DFT results

Within SevenNet-l3i5 (machine-learned potential), Nb substituting for V in Sc2VRh5B2 (space group P4/mbm) (1 in 4) is found to have an energy of substitution of 0.01 eV. La on the Cd site in ordered Cd0.4Zn0.6O (space group Imm2, no. 44) (1 in 6) was studied in MACE-MPA-0 (machine-learned potential), where its energy of substitution equals -4.65 eV. Within DFT-HSE06, Cl on the S site (5-fold site) in BaLaAgS3 (space group Cmcm, no. 63) (1 in 18) (remark: doubtful: it includes the strain energy of another functional's geometry) is found to have an energy of substitution of 0.62 eV. Ga on the Zn site in HfIr2Zn (space group Fm-3m, no. 225) (1 in 8) was studied in DFT-HSE06 (remark: doubtful), where its energy of substitution equals -0.12 eV. Within r²SCAN+SOC, Pb on the Nb site in NbCrN (space group P4/nmm, no. 129) (1 in 8) is found to have an energy of substitution of 6.93 eV. O on the N site (site 1 of 7) in ZrTi5NbN7 (space group Cm, no. 8) (1 in 21) was studied in DFT-HSE06, where its energy of substitution equals -1.69 eV. Hf on the vanadium site in VW2B2 (space group P4/mbm, no. 127) (1 in 6) was studied in DFT-r2SCAN, where its energy of substitution equals 1.50 eV. Within PET-OMat-S (machine-learned potential), Pt substituting for Ta in L12 TaCo3 (space group Pm-3m) (1 in 8) is found to have an energy of substitution of 1.91 eV. Within DFT (LDA), Lu on the Ca site in CaCdC2O6 (space group R-3, no. 148) (1 in 4) (remark: doubtful: it includes the strain energy of another functional's geometry) is found to have an energy of substitution of 1.11 eV. Within DFT-PBEsol, Sb on the Ge site (8-fold site) in Pd25Ge9 (space group P-3, no. 147) (1 in 9) is found to have an energy of substitution of 0.43 eV. Mn on the Ti site in Ti2NbSi2 (space group P4/mbm, no. 127) (1 in 12) was studied in DFT (LDA) (remark: doubtful: it includes the strain energy of another functional's geometry), where its energy of substitution equals 2.03 eV. Sc on the Ta site (site 1 of 2) in 4Hb-TaSe2 (space group P63/mmc, no. 194) (1 in 16) was studied in PET-OMAD-S (machine-learned potential) (remark: doubtful: it includes the strain energy of another functional's geometry), where its energy of substitution equals -1.31 eV. Within DFT-PBEsol, In substituting for Zn in Hf3Pd3Zn2 (space group P63/mcm) (1 in 8) is found to have an energy of substitution of -0.02 eV. Cu on the Au site (next to 7 Au and 3 In) in Au7In3 (space group P-3c1, no. 165) (1 in 42) was studied in PET-MAD-S 1.6 (machine-learned potential), where its energy of substitution equals 0.10 eV. Within DFT-r2SCAN, Sn substituting for Rh in CsCl-type RhIn (space group Pm-3m) (1 in 16) is found to have an energy of substitution of 3.21 eV. Cd on the Ag site (site 1 of 2) in Ba2Ag (space group P31m, no. 157) (1 in 9) was studied in r²SCAN+SOC (remark: doubtful: it includes the strain energy of another functional's geometry), where its energy of substitution equals -0.26 eV. Within DFT (LDA), Zn on the Sn site (next to 2 Bi, 6 Sc and 4 Sn) in Sc2Sn3Bi (space group I41/amd, no. 141) (1 in 12) (remark: doubtful: it includes the strain energy of another functional's geometry) is found to have an energy of substitution of 0.51 eV. Within DFT-r2SCAN, N substituting for O in KBaTa2O6 (space group I4/mmm) (1 in 18) is found to have an energy of substitution of 2.79 eV. Within DFT (LDA), P substituting for S (site 1 of 4) in Mo4S4Se3Te (space group P1) (1 in 8) (remark: doubtful: it includes the strain energy of another functional's geometry) is found to have an energy of substitution of 1.40 eV. Cr on the vanadium site (site 2 of 3) in V5Mn6Ga (space group C2/m, no. 12) (1 in 10) was studied in r²SCAN+rVV10 (remark: doubtful: it includes the strain energy of another functional's geometry), where its energy of substitution equals 1.91 eV. Within MACE-MPA-0+D3(BJ) (machine-learned potential), Pt on the Fe site in FeSb4 (space group C2, no. 5) (1 in 6) is found to have an energy of substitution of -0.92 eV. Within DFT-HSE06, Cs on the K site in Fr2KAlCl6 (space group Fm-3m, no. 225) (1 in 4) (remark: doubtful: it includes the strain energy of another functional's geometry) is found to have an energy of substitution of 0.32 eV. Fe on the Al site (site 3 of 8) in Ti2TaMoAl8 (space group Pmm2, no. 25) (1 in 16) was studied in DFT-HSE06 (remark: doubtful: it includes the strain energy of another functional's geometry), where its energy of substitution equals 0.29 eV. Mn substituting for Co in CoPt3 (space group Pm-3m) (1 in 8) was studied in SOGGA (remark: doubtful: it includes the strain energy of another functional's geometry), where its energy of substitution equals -0.86 eV. Within MS0, Re on the W site (site 5 of 5) in W5MoIr5Cu (space group Pm, no. 6) (1 in 10) (remark: doubtful: it includes the strain energy of another functional's geometry) is found to have an energy of substitution of -0.06 eV. Mn on the Co site (12-fold site) in GdCo9Si2 (space group I41/amd, no. 141) (1 in 18) was studied in DFT-PBEsol (remark: doubtful: the reference from which the result counts may be unsound), where its energy of substitution equals -0.15 eV. Within DFT-PBEsol, Ag substituting for Si in HfGe2SiO8 (space group Pm) (1 in 4) is found to have an energy of substitution of 8.91 eV. Within PET-MAD-S 1.6+D3(BJ) (machine-learned potential), Pb on the In site in YSc3In2N6 (space group P-3m1, no. 164) (1 in 8) is found to have an energy of substitution of 2.16 eV. Within DFT-r2SCAN, Te on the As site in TaNb5AsP5 (space group P1, no. 1) (1 in 4) is found to have an energy of substitution of 1.45 eV. In on the Bi site in Ba3BiO (space group Pm-3m, no. 221) (1 in 8) was studied in PET-OMAD-S (machine-learned potential), where its energy of substitution equals 1.07 eV. In on the Sc site in BaSc2S3 (space group P-3m1, no. 164) (1 in 8) was studied in MACE-MPA-0 (machine-learned potential), where its energy of substitution equals 3.34 eV. Ba on the Sr site in CrB-type SrGe (1 in 16) was studied in DFT-HSE06, where its energy of substitution equals 0.07 eV.